Q: What does DFT-r2SCAN give for a-La0.34Ti0.13Te0.53O1.83 (remark: a learned potential made the glass)?
A: The static dielectric constant is 18.6.

Task: estimate the DFT-r2SCAN result for amorphous Zn77Al23 oxide (remark: a learned potential made the glass).
Answer: static dielectric constant 11.7

Task: estimate the r²SCAN+rVV10 result for a-Y0.92Sc0.08OxNy (N/(N+O) = 0.12) (remark: a learned potential made the glass).
Answer: density 4.951 g/cm³, Young's modulus 105 GPa, mean coordination of the cations 5.76, mean bond length 2.271 Å and formation energy -3.50 eV/atom

Q: What does r²SCAN with HSE06's shift give for a-Zr0.38Te0.62O2 (remark: a learned potential made the glass)?
A: The calculated Tauc gap is 3.66 eV and the refractive index at 633 nm is 2.081.

Task: estimate the r²SCAN with HSE06's shift result for a-Sb56Se13Te31 (remark: a learned potential made the glass; this method failed a lab check: Tauc gap, between like materials).
Answer: calculated Tauc gap 0.530 eV

Task: estimate the r²SCAN with HSE06's shift result for a-In0.75Zn0.19Sn0.06O1.435 (remark: a learned potential made the glass).
Answer: refractive index at 633 nm 2.148

Q: What does DFT-HSE06 give for a-Si0.82Al0.18OxNy (N/(N+O) = 0.38) (remark: a learned potential made the glass)?
A: The calculated gap with tail states is 4.81 eV.

Task: estimate the a learned potential result for a-Mg0.51Si0.49O1.49.
Answer: density 2.619 g/cm³, number density 78.55 atoms/nm³ and mean coordination of the cations 4.375

Task: estimate the r²SCAN with HSE06's shift result for a-Ge6Sb29Se65 (remark: a learned potential made the glass; this method failed a lab check: Tauc gap, between like materials).
Answer: calculated Tauc gap 1.38 eV

Q: What does DFT-r2SCAN give for W62Zn38 metallic glass (remark: a learned potential made the glass)?
A: The density is 14.89 g/cm³, the mean coordination is 12.4, the mean bond length is 2.802 Å and the formation energy is 0.384 eV/atom.

Task: estimate the DFT-r2SCAN result for a-Zr0.63Hf0.17Sr0.13Al0.07OxNy (N/(N+O) = 0.25) (remark: a learned potential made the glass).
Answer: static dielectric constant 23.4

Q: What does r²SCAN+rVV10 give for amorphous Zr39La22Si20Y19 oxide (remark: a learned potential made the glass)?
A: The density is 5.139 g/cm³, the Young's modulus is 106 GPa, the mean coordination of the cations is 6.19, the mean bond length is 2.211 Å and the formation energy is -3.61 eV/atom.

Task: estimate the r²SCAN+rVV10 result for a-Si0.49H0.32N0.19 (ρ = 1.949 g/cm³) (remark: a learned potential made the glass).
Answer: Young's modulus 64.8 GPa, mean bond length 2.069 Å, formation energy -0.225 eV/atom and pressure -0.47 GPa

Q: What does DFT-r2SCAN give for amorphous Si64Al36 oxynitride with 55% N (remark: a learned potential made the glass)?
A: The static dielectric constant is 8.31.

Q: What does r²SCAN with HSE06's shift give for amorphous Al64Zr24Si12 oxynitride with 39% N (remark: a learned potential made the glass)?
A: The calculated Tauc gap is 3.92 eV and the refractive index at 633 nm is 2.024.

Task: estimate the r²SCAN with HSE06's shift result for a-As14Ge47Se8Te31 (remark: a learned potential made the glass).
Answer: refractive index at 1550 nm 4.329

Q: What does r²SCAN with HSE06's shift give for a-Hf0.77Al0.23OxNy (N/(N+O) = 0.18) (remark: a learned potential made the glass)?
A: The calculated Tauc gap is 4.16 eV and the refractive index at 633 nm is 2.150.

Task: estimate the DFT-r2SCAN result for a-Al0.41Ti0.26Hf0.23Mg0.1O1.695 (remark: a learned potential made the glass).
Answer: static dielectric constant 15.7

Q: What does r²SCAN with HSE06's shift give for a-Zn0.4Ga0.27Al0.17Sn0.16O1.38 (remark: a learned potential made the glass)?
A: The refractive index at 633 nm is 1.905.

Q: What does DFT-r2SCAN give for Cu0.75Y0.25 metallic glass (remark: a learned potential made the glass)?
A: The density is 7.158 g/cm³, the mean coordination is 11.6, the mean bond length is 2.800 Å and the formation energy is -0.147 eV/atom.

Q: What does r²SCAN+rVV10 give for a-As29Ge19Se41Si11 (remark: a learned potential made the glass)?
A: The density is 4.239 g/cm³, the Young's modulus is 24.9 GPa, the mean coordination is 2.87, the mean bond length is 2.410 Å and the formation energy is -0.128 eV/atom.

Task: estimate the DFT-r2SCAN result for amorphous Al68Ge19Si13 oxide (remark: a learned potential made the glass).
Answer: static dielectric constant 8.08

Q: What does DFT-r2SCAN give for a-S12Sb41Te47 (remark: a learned potential made the glass)?
A: The static dielectric constant is 39.0.

Task: estimate the DFT-r2SCAN result for amorphous Si61Mg39 oxide (remark: a learned potential made the glass).
Answer: static dielectric constant 5.85

Q: What does r²SCAN+D3 give for a-As24Se27.4Te48.6 (remark: a learned potential made the glass)?
A: The formation energy is 0.0702 eV/atom.

Task: estimate the DFT-r2SCAN result for amorphous Ge30S41Se29 (remark: a learned potential made the glass).
Answer: static dielectric constant 6.50

Q: What does DFT-r2SCAN give for a-Si0.51B0.49OxNy (N/(N+O) = 0.32) (remark: a learned potential made the glass)?
A: The static dielectric constant is 4.67.

Task: estimate the a learned potential result for a-Ga10Se69.7Si8Te12.3.
Answer: density 4.252 g/cm³, number density 32.03 atoms/nm³ and mean coordination 2.409

Q: What does DFT-r2SCAN give for a-Ge0.44Nb0.32Si0.24O2.16 (remark: a learned potential made the glass)?
A: The static dielectric constant is 7.93.

Task: estimate the DFT-r2SCAN result for a-Si0.67Ti0.2Li0.13O1.805 (remark: a learned potential made the glass).
Answer: static dielectric constant 5.86

Task: estimate the r²SCAN+rVV10 result for a-Zr0.66La0.19Hf0.15O1.905 (remark: a learned potential made the glass).
Answer: density 6.183 g/cm³, Young's modulus 121 GPa, mean coordination of the cations 6.58, mean bond length 2.205 Å and formation energy -3.71 eV/atom

Task: estimate the DFT-r2SCAN result for amorphous Hf84W16 oxide (remark: a learned potential made the glass).
Answer: static dielectric constant 16.5